Relaxed structures from a DFT study of interstitial Pd in Al7BN8 (Cm)

They can include metastable forms and reference structures, such as a clean host or a free molecule. Learned potentials proposed many of the starting structures, and made any amorphous part.

A periodic cell (Al105B15N120Pd), relaxed in r2SCAN:
241
Lattice="9.7746 -9.1373 5.2844 -9.7746 -9.1373 -5.2844 4.8652 -9.1373 -10.5552" pbc="T T T"
Al 0.047 -22.857 -13.12
Al 0.047 -19.783 -13.12
N -1.863 -19.673 -13.081
N -1.844 -16.867 -13.075
Al 0.063 -16.762 -13.144
Al -4.832 -16.725 -13.128
Al 0.074 -13.694 -13.14
N 0.801 -21.32 -12.286
N 0.643 -18.269 -12.266
B -2.425 -18.238 -12.256
N -4.225 -15.216 -12.269
Al -2.387 -15.221 -12.26
N 0.808 -15.235 -12.306
N 2.981 -15.295 -10.818
N 2.969 -21.32 -10.672
N -1.897 -18.267 -10.662
N -1.894 -12.183 -10.674
Al -4.888 -15.218 -10.554
Al 0.002 -12.183 -10.556
N 3.17 -12.183 -10.567
N 3.126 -24.356 -10.532
Al 0.111 -21.32 -10.529
Al 4.868 -21.32 -10.531
Al -0.002 -18.27 -10.544
N 3.126 -18.284 -10.532
N -1.758 -15.228 -10.531
Al 0.11 -15.24 -10.544
Al 2.483 -13.805 -9.809
Al 2.483 -10.561 -9.807
N 5.59 -13.73 -9.705
N 5.589 -10.636 -9.705
N 5.477 -25.924 -9.622
Al 2.485 -22.868 -9.636
N 5.492 -22.82 -9.624
N 0.605 -19.773 -9.634
Al 2.485 -19.771 -9.637
N 5.493 -19.82 -9.624
N 0.624 -16.767 -9.63
Al 2.507 -16.786 -9.641
N -4.28 -16.724 -9.635
Al -2.398 -16.716 -9.64
N 5.477 -16.716 -9.622
N -4.259 -13.726 -9.634
Al -2.383 -13.732 -9.642
N 0.61 -13.689 -9.633
N 0.61 -10.677 -9.633
N 3.269 -14.244 -8.175
N 3.268 -10.123 -8.172
Pd 3.05 -12.184 -8.051
Al 0.06 -19.814 -7.859
Al 9.848 -19.808 -7.855
Al 0.072 -16.75 -7.856
Al 9.838 -16.742 -7.859
Al 5.076 -13.807 -7.93
Al -4.804 -13.692 -7.862
Al -4.803 -10.673 -7.862
Al 5.075 -10.559 -7.93
N 3.038 -22.933 -7.798
Al 4.953 -22.845 -7.845
N 7.932 -22.714 -7.79
N 7.932 -19.927 -7.79
Al 4.953 -19.797 -7.845
N 3.038 -19.707 -7.798
N 3.027 -17.022 -7.775
Al 4.943 -16.778 -7.844
N -1.844 -16.62 -7.798
N 7.931 -16.636 -7.791
N -1.829 -13.823 -7.794
N 7.912 -13.83 -7.797
Al 0.078 -13.741 -7.844
N -6.715 -10.783 -7.807
Al 0.078 -10.625 -7.844
N -1.829 -10.542 -7.793
N 3.027 -7.344 -7.775
N 0.651 -21.32 -6.994
Al 2.493 -21.32 -6.972
N 5.72 -21.32 -7.004
B 7.348 -21.32 -6.99
N 10.444 -21.32 -6.986
N 0.811 -18.29 -7.019
B 2.468 -18.313 -7.023
N 5.55 -18.288 -6.985
Al 7.387 -18.282 -6.975
N 10.582 -18.269 -7.022
Al 2.511 -15.387 -6.999
N 5.763 -15.276 -6.986
B 7.349 -15.265 -6.972
N -4.052 -15.224 -7.017
B -2.427 -15.225 -6.994
N 0.671 -15.237 -6.976
N 10.417 -15.234 -6.982
B -7.289 -12.182 -7.018
N -4.207 -12.182 -7.001
Al -2.375 -12.183 -6.971
N 5.511 -12.183 -7.012
Al 7.369 -12.183 -6.981
N -4.052 -9.141 -7.017
B -2.428 -9.14 -6.994
N 0.671 -9.128 -6.976
N 5.762 -9.09 -6.986
Al 2.51 -8.979 -6.998
N 0.676 -12.183 -6.796
B 2.106 -12.183 -6.409
N 12.755 -18.209 -5.533
N 2.989 -18.291 -5.385
N -1.909 -15.221 -5.402
N 7.877 -15.235 -5.377
N -6.733 -12.183 -5.431
N -1.909 -9.144 -5.401
N 2.989 -6.074 -5.384
N 3.145 -21.32 -5.251
Al 5.021 -21.32 -5.251
Al 0.136 -18.282 -5.263
Al 4.886 -18.285 -5.27
Al 9.885 -18.263 -5.26
Al -0.013 -15.24 -5.267
N 3.121 -15.224 -5.254
Al 5.009 -15.232 -5.256
Al 9.773 -15.233 -5.259
Al -4.855 -12.183 -5.285
Al 4.854 -12.183 -5.286
N 8.006 -12.183 -5.254
Al -9.758 -9.145 -5.297
N -6.612 -9.119 -5.271
Al -4.748 -9.126 -5.263
Al -0.013 -9.126 -5.266
N 3.121 -9.141 -5.253
Al 5.009 -9.133 -5.255
Al 0.137 -6.084 -5.263
N 8.017 -18.275 -5.246
N -1.842 -12.183 -5.204
N 2.873 -12.182 -5.16
Al -0.023 -12.183 -5.071
N 0.624 -19.826 -4.367
Al 2.504 -19.834 -4.362
Al 7.392 -19.771 -4.357
Al -2.387 -16.783 -4.385
N 5.495 -16.778 -4.351
Al 7.378 -16.787 -4.355
N 0.623 -16.731 -4.361
Al 2.505 -16.742 -4.36
Al 12.281 -16.717 -4.356
N 5.472 -13.675 -4.361
Al 7.367 -13.674 -4.368
N 5.472 -10.691 -4.361
Al 7.367 -10.691 -4.368
Al -7.204 -10.634 -4.402
Al -7.275 -7.656 -4.358
N -4.261 -7.585 -4.365
Al -2.387 -7.582 -4.386
N 0.624 -7.634 -4.361
Al 2.505 -7.622 -4.359
N 0.624 -4.54 -4.367
Al 2.504 -4.531 -4.362
N 5.516 -19.777 -4.349
N 10.398 -16.736 -4.346
N 0.569 -13.754 -4.299
Al 2.445 -13.818 -4.252
N -4.292 -13.692 -4.347
Al -2.426 -13.695 -4.336
N 10.38 -13.729 -4.35
N -4.292 -10.674 -4.348
Al -2.426 -10.67 -4.336
N 0.568 -10.612 -4.299
Al 2.444 -10.547 -4.251
N -1.839 -16.847 -2.564
Al 0.079 -16.763 -2.584
Al 9.847 -16.753 -2.571
Al 4.963 -16.744 -2.573
Al 4.96 -13.72 -2.57
Al 9.834 -13.688 -2.574
Al 4.96 -10.644 -2.57
Al 0.079 -7.602 -2.584
Al 4.963 -7.62 -2.573
N -1.838 -7.518 -2.564
N -1.828 -4.695 -2.557
Al 0.089 -4.579 -2.593
N 7.93 -16.882 -2.514
N 3.048 -16.626 -2.515
N 3.039 -13.85 -2.465
Al 0.049 -13.71 -2.52
N -1.858 -13.579 -2.503
N 7.913 -13.578 -2.526
N -1.858 -10.786 -2.502
N 7.913 -10.787 -2.526
Al 0.049 -10.656 -2.52
N 3.039 -10.515 -2.465
N 3.048 -7.739 -2.514
N 3.059 -4.444 -2.523
B -2.407 -6.136 -1.758
N 0.857 -3.046 -1.765
N 0.674 -18.272 -1.733
Al 2.511 -18.276 -1.705
Al -2.385 -15.232 -1.698
N 0.826 -15.24 -1.713
B 2.461 -15.237 -1.683
N 5.55 -15.232 -1.711
Al 7.391 -15.228 -1.705
N 10.585 -15.212 -1.734
B 12.243 -15.19 -1.739
B -2.436 -12.183 -1.703
N 0.657 -12.183 -1.697
Al 2.499 -12.183 -1.675
N 5.7 -12.182 -1.735
B 7.337 -12.182 -1.723
Al -2.385 -9.133 -1.699
N 0.826 -9.125 -1.713
B 2.462 -9.128 -1.683
N 5.55 -9.133 -1.711
Al 7.391 -9.136 -1.705
N 0.675 -6.094 -1.733
Al 2.511 -6.089 -1.704
Al -2.351 -3.045 -1.744
N 2.985 -15.237 -0.1
N 7.869 -12.182 -0.134
N 2.985 -9.128 -0.1
Al 0.135 -15.234 0.04
Al 4.887 -15.23 0.007
N 8.033 -15.23 0.016
N 3.143 -12.183 0.041
Al 5.021 -12.183 0.028
Al 9.771 -12.183 0.004
Al 0.135 -9.132 0.04
Al 4.886 -9.136 0.007
N 8.032 -9.135 0.016
Al 0.017 -6.084 -0.012
N 3.162 -6.109 0.013
Al 5.027 -6.102 0.021
Al 0.202 -3.046 -0.003
Al 2.508 -13.677 0.928
N 5.51 -13.731 0.918
Al 7.392 -13.737 0.9
Al 2.508 -10.689 0.928
N 5.51 -10.634 0.918
Al 7.392 -10.628 0.9
Al 2.5 -7.573 0.926
N 5.513 -7.643 0.92
Al 2.571 -4.595 0.883
Al 9.863 -10.649 2.692
N 7.947 -10.533 2.728
B 7.368 -9.092 3.527

A periodic cell (Al105B15N120Pd, charge -1, atomic moments summing to 0.5 μB), relaxed in r2SCAN with forces of up to 0.12 eV/Å left:
241
Lattice="9.7746 -9.1373 5.2844 -9.7746 -9.1373 -5.2844 4.8652 -9.1373 -10.5552" pbc="T T T"
Al 0.049 -22.857 -13.124
Al 0.052 -19.783 -13.123
N -1.853 -19.676 -13.085
N -1.84 -16.868 -13.079
Al -4.863 -16.751 -13.124
Al 0.063 -16.76 -13.145
Al 0.065 -13.694 -13.144
N 0.803 -21.321 -12.288
N 0.646 -18.268 -12.268
B -2.424 -18.24 -12.257
N -4.234 -15.229 -12.277
Al -2.395 -15.227 -12.266
N 0.806 -15.231 -12.311
N 2.975 -15.279 -10.811
N 2.967 -21.323 -10.672
N -1.888 -18.267 -10.663
N -1.899 -12.181 -10.68
Al -4.893 -15.222 -10.559
Al 0.001 -12.179 -10.557
N 3.168 -12.183 -10.603
N 3.119 -24.371 -10.525
Al 0.115 -21.319 -10.532
Al 4.865 -21.324 -10.535
Al 0.002 -18.267 -10.546
N 3.123 -18.278 -10.531
N -1.755 -15.227 -10.54
Al 0.116 -15.231 -10.545
Al 2.489 -13.774 -9.788
Al 2.483 -10.57 -9.825
N 5.585 -13.729 -9.702
N 5.611 -10.646 -9.717
N 5.468 -25.931 -9.619
Al 2.484 -22.876 -9.636
N 5.486 -22.825 -9.627
N 0.607 -19.772 -9.637
Al 2.486 -19.771 -9.639
N 5.485 -19.82 -9.629
N 0.624 -16.764 -9.635
Al 2.506 -16.774 -9.641
N -4.268 -16.719 -9.638
Al -2.391 -16.714 -9.645
N 5.471 -16.714 -9.626
N -4.261 -13.727 -9.642
Al -2.382 -13.734 -9.645
N 0.608 -13.682 -9.636
N 0.604 -10.672 -9.641
N 3.327 -10.022 -8.265
N 3.251 -14.199 -8.152
Pd 3.048 -12.102 -8.028
Al 0.059 -19.812 -7.862
Al 9.839 -19.807 -7.863
Al 0.071 -16.745 -7.86
Al 9.833 -16.739 -7.865
Al 5.051 -13.782 -7.926
Al -4.803 -13.69 -7.868
Al -4.802 -10.672 -7.866
Al 5.081 -10.564 -7.945
N 3.036 -22.932 -7.802
Al 4.947 -22.853 -7.848
N 7.923 -22.715 -7.795
N 7.922 -19.926 -7.797
Al 4.95 -19.795 -7.849
N 3.036 -19.703 -7.801
N 3.023 -17.01 -7.777
Al 4.937 -16.767 -7.846
N -1.845 -16.621 -7.805
N 7.926 -16.632 -7.798
N -1.834 -13.83 -7.801
N 7.916 -13.827 -7.799
Al 0.09 -13.726 -7.833
N -6.716 -10.782 -7.81
Al 0.076 -10.631 -7.837
N -1.844 -10.53 -7.802
N 3.003 -7.355 -7.749
N 0.65 -21.317 -6.997
Al 2.492 -21.321 -6.978
N 5.713 -21.323 -7.009
B 7.341 -21.322 -6.992
N 10.433 -21.319 -6.995
N 0.809 -18.288 -7.023
B 2.464 -18.305 -7.025
N 5.544 -18.283 -6.993
Al 7.383 -18.277 -6.982
N 10.572 -18.268 -7.034
Al 2.507 -15.364 -6.998
N 5.758 -15.263 -6.993
B 7.345 -15.254 -6.977
N -4.057 -15.223 -7.022
B -2.428 -15.218 -7.003
N 0.667 -15.242 -6.98
N 10.417 -15.234 -6.986
B -7.288 -12.183 -7.021
N -4.204 -12.182 -7.008
Al -2.366 -12.181 -6.976
N 5.519 -12.178 -7
Al 7.37 -12.182 -6.979
N -4.058 -9.136 -7.022
B -2.432 -9.14 -7.006
N 0.647 -9.114 -6.986
Al 2.494 -9.062 -6.979
N 5.775 -9.098 -6.986
N 0.635 -12.181 -6.833
B 2.083 -11.827 -6.352
N 12.743 -18.213 -5.563
N 2.985 -18.291 -5.39
N -1.911 -15.221 -5.408
N 7.879 -15.231 -5.384
N -6.724 -12.188 -5.436
N -1.916 -9.141 -5.405
N 2.984 -6.066 -5.38
N 3.141 -21.317 -5.254
Al 5.017 -21.32 -5.254
Al 0.131 -18.28 -5.268
Al 4.882 -18.28 -5.275
N 8.013 -18.27 -5.256
Al 9.884 -18.261 -5.265
Al -0.014 -15.237 -5.273
N 3.121 -15.235 -5.255
Al 5.005 -15.226 -5.26
Al 9.774 -15.234 -5.263
Al -4.847 -12.184 -5.289
Al 4.837 -12.179 -5.277
N 8.014 -12.181 -5.255
N -6.608 -9.119 -5.272
Al -4.745 -9.125 -5.266
Al -0.018 -9.13 -5.275
Al 5.019 -9.131 -5.256
Al 0.132 -6.084 -5.267
N -1.847 -12.184 -5.204
N 3.147 -9.11 -5.239
Al -0.016 -12.188 -5.106
N 2.91 -12.204 -5.109
N 0.62 -19.824 -4.37
Al 2.501 -19.831 -4.364
N 5.511 -19.774 -4.358
Al 7.389 -19.765 -4.363
Al -2.39 -16.781 -4.395
N 5.494 -16.776 -4.358
Al 7.376 -16.782 -4.362
N 0.618 -16.734 -4.362
Al 2.499 -16.741 -4.363
N 10.396 -16.734 -4.352
N 5.482 -13.676 -4.361
Al 7.367 -13.672 -4.372
N 10.379 -13.728 -4.352
N -4.289 -10.673 -4.35
N 5.488 -10.685 -4.361
Al 7.371 -10.69 -4.371
Al -7.192 -10.639 -4.408
Al -7.284 -7.661 -4.357
N -4.261 -7.583 -4.365
Al -2.386 -7.581 -4.389
N 0.618 -7.633 -4.363
Al 2.502 -7.617 -4.363
N 0.618 -4.538 -4.369
Al 2.499 -4.528 -4.364
Al 12.283 -16.744 -4.337
N 0.562 -13.755 -4.305
Al 2.445 -13.808 -4.276
N -4.29 -13.694 -4.349
Al -2.421 -13.695 -4.338
Al -2.418 -10.671 -4.339
N 0.551 -10.613 -4.301
Al 2.443 -10.557 -4.306
N -1.843 -16.844 -2.576
Al 0.075 -16.766 -2.585
Al 4.958 -16.742 -2.579
Al 9.845 -16.747 -2.577
Al 4.949 -13.722 -2.578
Al 9.831 -13.686 -2.577
Al 4.946 -10.639 -2.582
Al 0.078 -7.602 -2.587
Al 4.959 -7.618 -2.58
N -1.84 -7.515 -2.564
N -1.834 -4.697 -2.567
Al 0.084 -4.577 -2.595
N 7.924 -16.874 -2.523
N 3.043 -16.63 -2.517
N 3.028 -13.863 -2.467
Al 0.05 -13.71 -2.529
N -1.859 -13.582 -2.5
N 7.911 -13.575 -2.529
N -1.86 -10.787 -2.499
N 7.914 -10.786 -2.529
Al 0.05 -10.658 -2.528
N 3.025 -10.501 -2.477
N 3.044 -7.731 -2.515
N 3.059 -4.442 -2.527
B -2.41 -6.127 -1.757
Al -2.361 -3.046 -1.761
N 0.858 -3.046 -1.767
N 0.668 -18.274 -1.727
Al 2.506 -18.277 -1.703
Al -2.385 -15.237 -1.696
N 0.819 -15.242 -1.714
B 2.457 -15.233 -1.689
N 5.544 -15.23 -1.713
Al 7.386 -15.227 -1.711
N 10.576 -15.205 -1.735
B 12.235 -15.206 -1.736
B -2.436 -12.184 -1.705
N 0.653 -12.184 -1.699
Al 2.495 -12.179 -1.694
N 5.692 -12.18 -1.743
B 7.332 -12.181 -1.73
Al -2.382 -9.131 -1.7
N 0.82 -9.124 -1.716
B 2.459 -9.134 -1.697
N 5.544 -9.131 -1.716
Al 7.386 -9.135 -1.715
N 0.67 -6.09 -1.733
Al 2.508 -6.086 -1.707
N 2.979 -15.241 -0.098
N 7.863 -12.182 -0.14
N 2.979 -9.128 -0.101
Al 0.128 -15.243 0.04
Al 4.879 -15.231 0.004
N 8.027 -15.229 0.011
N 3.134 -12.184 0.031
Al 5.011 -12.183 0.018
Al 9.766 -12.181 0
Al 0.131 -9.129 0.035
Al 4.879 -9.134 0
N 8.027 -9.135 0.006
Al 0.011 -6.078 -0.012
N 3.159 -6.105 0.012
Al 5.024 -6.1 0.016
Al 0.194 -3.046 -0.004
Al 0.001 -0.021 0
Al 2.501 -13.679 0.921
N 5.502 -13.73 0.913
Al 7.385 -13.738 0.892
Al 2.501 -10.689 0.92
N 5.501 -10.635 0.909
Al 7.384 -10.627 0.889
Al 2.494 -7.571 0.921
N 5.509 -7.642 0.913
Al 2.565 -4.591 0.883
Al 9.858 -10.649 2.691
N 7.94 -10.536 2.709
B 7.362 -9.09 3.515

A periodic cell (Al105B15N120Pd, charge +1, atomic moments summing to 0.8 μB), relaxed in r2SCAN:
241
Lattice="9.7746 -9.1373 5.2844 -9.7746 -9.1373 -5.2844 4.8652 -9.1373 -10.5552" pbc="T T T"
Al 0.031 -22.855 -13.118
Al 0.031 -19.786 -13.118
N -1.893 -19.677 -13.079
N -1.848 -16.864 -13.064
Al 0.061 -16.76 -13.135
Al -4.834 -16.7 -13.123
Al 0.072 -13.693 -13.129
N 0.784 -21.32 -12.282
N 0.631 -18.274 -12.263
N -4.227 -15.204 -12.258
N 0.808 -15.234 -12.293
B -2.431 -18.211 -12.241
Al -2.389 -15.213 -12.249
N 2.984 -15.306 -10.802
N 2.959 -21.32 -10.673
N -1.905 -18.263 -10.657
N -1.891 -12.183 -10.663
N 3.118 -24.346 -10.531
Al 0.085 -21.32 -10.532
Al 4.859 -21.321 -10.528
Al -0.01 -18.269 -10.54
N 3.119 -18.294 -10.531
Al -4.893 -15.215 -10.544
N -1.756 -15.224 -10.52
Al 0.111 -15.24 -10.534
Al 0.004 -12.183 -10.542
N 3.158 -12.183 -10.514
Al 2.496 -13.823 -9.798
Al 2.496 -10.544 -9.798
N 5.583 -13.74 -9.71
N 5.583 -10.626 -9.71
N 5.475 -25.919 -9.615
Al 2.471 -22.862 -9.635
N 5.486 -22.817 -9.617
N 0.586 -19.779 -9.632
Al 2.471 -19.778 -9.635
N 5.486 -19.823 -9.618
N 0.62 -16.77 -9.622
Al 2.501 -16.803 -9.639
N -4.283 -16.721 -9.625
Al -2.402 -16.71 -9.63
N 5.475 -16.722 -9.615
N -4.264 -13.725 -9.625
Al -2.391 -13.729 -9.636
N 0.629 -13.687 -9.614
N 0.629 -10.68 -9.614
N 3.269 -14.226 -8.144
N 3.269 -10.141 -8.143
Pd 3.119 -12.183 -7.95
Al 0.05 -19.816 -7.853
Al 5.103 -13.871 -7.944
Al -4.812 -13.691 -7.854
Al -4.811 -10.673 -7.854
Al 5.102 -10.495 -7.944
N 3.029 -22.935 -7.794
Al 4.947 -22.84 -7.839
N 7.93 -22.711 -7.781
N 7.93 -19.929 -7.781
Al 4.947 -19.801 -7.839
Al 9.846 -19.81 -7.844
N 3.029 -19.706 -7.795
N 3.026 -17.018 -7.775
Al 0.066 -16.757 -7.848
Al 4.941 -16.803 -7.839
Al 9.836 -16.744 -7.85
N -1.848 -16.622 -7.79
N 7.927 -16.639 -7.779
N -1.83 -13.821 -7.787
Al 0.064 -13.763 -7.843
N 7.881 -13.825 -7.795
N -6.723 -10.785 -7.802
Al 0.064 -10.603 -7.844
N -1.83 -10.545 -7.788
N 3.026 -7.348 -7.775
N 0.643 -21.32 -6.99
Al 2.483 -21.32 -6.967
N 5.715 -21.32 -6.995
B 7.345 -21.32 -6.987
N 10.443 -21.32 -6.97
N 0.806 -18.294 -7.013
B 2.462 -18.319 -7.02
N 5.547 -18.299 -6.973
Al 7.385 -18.29 -6.964
N 10.582 -18.27 -7.008
Al 2.505 -15.397 -6.983
N 5.757 -15.302 -6.971
B 7.343 -15.292 -6.957
N -4.056 -15.224 -7.012
B -2.435 -15.235 -6.984
N 0.668 -15.242 -6.969
N 10.406 -15.229 -6.978
B -7.295 -12.182 -7.017
N -4.215 -12.182 -6.995
Al -2.386 -12.183 -6.973
N 5.401 -12.183 -7.044
Al 7.334 -12.183 -6.998
N -4.056 -9.14 -7.012
B -2.435 -9.13 -6.984
N 0.668 -9.123 -6.969
N 5.757 -9.064 -6.971
Al 2.505 -8.969 -6.982
N 0.729 -12.183 -6.817
B 2.089 -12.183 -6.325
N 12.759 -18.198 -5.517
N 2.985 -18.293 -5.381
N -1.916 -15.224 -5.397
N 7.869 -15.24 -5.373
N -6.746 -12.183 -5.428
N -1.916 -9.142 -5.397
N 2.985 -6.072 -5.38
Al 0.132 -18.283 -5.256
Al 4.881 -18.288 -5.26
Al -0.022 -15.244 -5.26
Al 9.765 -15.234 -5.255
Al -4.867 -12.183 -5.28
Al 4.848 -12.182 -5.257
N 7.963 -12.183 -5.269
N -6.617 -9.114 -5.267
Al -4.752 -9.124 -5.259
Al -0.023 -9.122 -5.26
Al 0.132 -6.083 -5.256
N 3.14 -21.32 -5.248
Al 5.015 -21.32 -5.242
N 8.018 -18.279 -5.235
Al 9.885 -18.264 -5.249
N 3.116 -15.228 -5.244
Al 5.001 -15.242 -5.243
N -1.838 -12.183 -5.21
N 3.116 -9.137 -5.244
Al 5.002 -9.123 -5.242
Al -0.026 -12.183 -5.064
N 2.875 -12.182 -5.131
N 0.617 -19.827 -4.361
Al 2.497 -19.836 -4.357
Al 7.383 -19.774 -4.351
Al -2.394 -16.787 -4.378
Al 2.5 -16.75 -4.351
N 0.619 -16.73 -4.356
Al 12.276 -16.701 -4.354
N 5.464 -13.678 -4.359
Al 7.36 -13.68 -4.362
N 5.464 -10.687 -4.359
Al 7.36 -10.686 -4.362
Al -7.205 -10.631 -4.409
Al -7.275 -7.649 -4.352
N -4.268 -7.584 -4.356
Al -2.394 -7.578 -4.378
N 0.62 -7.635 -4.357
Al 2.5 -7.615 -4.351
N 0.617 -4.539 -4.361
Al 2.497 -4.529 -4.357
N 5.51 -19.777 -4.341
N 5.491 -16.782 -4.341
Al 7.373 -16.793 -4.346
N 10.394 -16.733 -4.338
N 0.567 -13.752 -4.3
N -4.302 -13.692 -4.343
Al -2.434 -13.696 -4.335
N 10.361 -13.725 -4.347
N -4.302 -10.674 -4.343
Al -2.434 -10.669 -4.335
N 0.567 -10.613 -4.3
Al 2.438 -13.838 -4.229
Al 2.437 -10.527 -4.229
N -1.845 -16.848 -2.555
Al 0.073 -16.758 -2.581
Al 4.958 -16.743 -2.564
Al 9.84 -16.746 -2.563
Al 4.956 -13.72 -2.56
Al 9.824 -13.687 -2.568
Al 4.956 -10.645 -2.56
Al 0.073 -7.607 -2.582
Al 4.958 -7.621 -2.563
N -1.845 -7.517 -2.555
Al 0.086 -4.581 -2.588
N 7.926 -16.881 -2.506
N 3.045 -16.623 -2.509
N 3.036 -13.849 -2.456
Al 0.04 -13.71 -2.517
N -1.866 -13.576 -2.504
N 7.904 -13.578 -2.523
N -1.866 -10.789 -2.504
N 7.905 -10.788 -2.523
Al 0.04 -10.656 -2.517
N 3.036 -10.515 -2.456
N 3.045 -7.742 -2.509
N -1.83 -4.691 -2.537
N 3.051 -4.442 -2.517
N 0.845 -3.045 -1.758
N 0.674 -18.267 -1.734
Al 2.51 -18.273 -1.703
Al -2.394 -15.227 -1.698
N 0.822 -15.237 -1.708
B 2.458 -15.235 -1.671
N 5.545 -15.23 -1.704
Al 7.386 -15.227 -1.695
N 10.581 -15.21 -1.729
B 12.237 -15.184 -1.735
B -2.447 -12.183 -1.7
N 0.649 -12.183 -1.696
Al 2.492 -12.182 -1.666
N 5.695 -12.182 -1.73
B 7.33 -12.182 -1.716
Al -2.394 -9.138 -1.698
N 0.821 -9.128 -1.709
B 2.458 -9.13 -1.671
N 5.546 -9.135 -1.704
Al 7.386 -9.139 -1.695
B -2.409 -6.142 -1.748
N 0.674 -6.099 -1.735
Al 2.51 -6.092 -1.703
Al -2.355 -3.045 -1.721
N 2.981 -15.232 -0.093
N 7.863 -12.183 -0.127
N 2.981 -9.133 -0.093
Al 0.021 -18.265 -0.021
Al 0.129 -15.228 0.044
Al 4.883 -15.226 0.015
N 8.028 -15.227 0.026
N 3.14 -12.183 0.047
Al 5.017 -12.183 0.036
Al 9.764 -12.183 0.009
Al 0.129 -9.138 0.044
Al 4.883 -9.139 0.015
N 8.028 -9.138 0.026
Al 0.021 -6.1 -0.021
N 3.157 -6.115 0.018
Al 5.022 -6.105 0.026
Al 0.203 -3.046 0.002
Al 2.502 -13.673 0.937
N 5.507 -13.729 0.929
Al 7.388 -13.735 0.912
Al 2.502 -10.693 0.937
N 5.507 -10.636 0.93
Al 7.388 -10.63 0.912
Al 2.5 -7.58 0.933
N 5.506 -7.645 0.928
Al 2.57 -4.598 0.876
Al 9.86 -10.647 2.697
N 7.944 -10.537 2.748
B 7.365 -9.087 3.537
